Computed values

Compound & Space group & System & Method & Remark & Result \\
\hline
reaction C2H2* → CHC* + H* on Ru/Si-terminated CsCl-type RuSi(110) precovered with 14.4 Si per nm² & - & slab area 0.97 × 10⁻¹⁴ cm² per cell & harmonic transition-state theory on RPBE//rev-vdW-DF2 & an adsorbed state may be short-lived; the surface itself rearranges; the barrier may be too high, as the path starts above the reactants' lowest state; the barrier may be too low, as DFT didn't follow the whole path & lg(k_rev/s⁻¹) at 300 °C, site-normalised, unit coverages 4.1 \\
diamond-cubic Ge & Fd-3m & vacancy–H complex (V_Ge–H_i), at the measured lattice, charge -2, spin 1/2, about Cs symmetry, nucleus: H with 1 Ge at 1.55 Å, part of the defect, 2.64 Å from the atom with the most spin & PBEsol on HSE06 geometries & probably depends on the cell's size; sensitive to the k-mesh & A_iso(¹H) -0.77 MHz; T(¹H) (A∥ = A_iso + 2T) -1.03 MHz; integrated spin magnetization in the atom's Voronoi volume 0.018 electrons \\
amorphous indium gallium zinc oxide with an atomic ratio of In:Ga:Zn = 5:1:6 & - & In atom (neighbours O at 2.04, 2.08, 2.12, 2.25 and 2.25 Å; nearest metal Zn at 3.03 Å; 4.82 Å from the defect) at an O vacancy holding one H (charge 0; as H on metal; the missing O was bonded to 2 In and 2 Zn; nearest metals In at 1.6 Å, In at 2.1 Å, Zn at 2.3 Å, Zn at 3.1 Å and Zn at 3.5 Å) & DFT-r2SCAN & not checked against measurements; a learned potential made the glass; it may ionize in a larger cell; this method's Ga and In couplings were 30 to 70% too small in two measured radicals; the isotropic part lacks core polarization; this form is never the stable one in HSE06 & ¹¹⁵In isotropic hyperfine coupling constant 83.0 MHz; principal ¹¹⁵In hyperfine coupling constant of least magnitude 81.1 MHz; principal ¹¹⁵In hyperfine coupling constant of intermediate magnitude 81.1 MHz; principal ¹¹⁵In hyperfine coupling constant of greatest magnitude 86.9 MHz \\
Ir(hfac)(CO)2 adsorbed on Ir(211) precovered with 5.5 O per nm² & - & 1.82 nm² cell, hfac: hexafluoroacetylacetonate & rev-vdW-DF2 & this method missed its lab check on clean surfaces; the layer rearranges into a higher form than its reference, and a lower one may exist; the search may have missed a lower arrangement of the layer & energy of adsorption (negative = exothermic) -1.71 eV \\